Formula & Space group & Functional & Small-sphere absorption in water over the 400–700 nm range [μm²/μm³] & Small-sphere absorption in water over the 700–1350 nm range [μm²/μm³] \\
\hline
Co3 Mn1 & Immm & r²SCAN & 14 & 6.0 \\
Hf6ZnSn2 & P-62m & r²SCAN & 16 & 5.1 \\
Fe1 N2 Se2 & C2/m & r2SCAN+rVV10 & 17 & 5.8 \\
Ta6Nb & R-3 & r²SCAN & 18 & 3.7 \\
pyrite-type rhodium ditelluride & - & r²SCAN & 9.5 & 7.0 \\
La4Sb3N2 & C2/m & r2SCAN+rVV10 & 10 & 6.4 \\
Ga2 Ni2 Sr1 & P4/nmm & r²SCAN & 26 & 4.9 \\
Mg3GaN & Pm-3m & r²SCAN & 35 & 4.4 \\
Ca2RhCu3 & R-3m & r²SCAN & 20 & 5.1 \\
Ge1 Ni1 Sr1 & Pnma & r²SCAN & 26 & 8.1 \\
Cr1 Ir5 P1 & P4/mmm & r²SCAN & 9.5 & 3.2 \\
In1 Rh1 Zn2 & I4/mmm & r²SCAN & 13 & 6.3 \\
In1 O2 Sc3 & Pmmn & r²SCAN & 17 & 5.0 \\
La3 Zn11 & Immm & r²SCAN & 14 & 4.3 \\
Ag1 In1 Sn1 & Cm & r²SCAN & 9.2 & 2.5 \\
Ni5 P1 Ti1 & P4/mmm & r²SCAN & 11 & 2.8 \\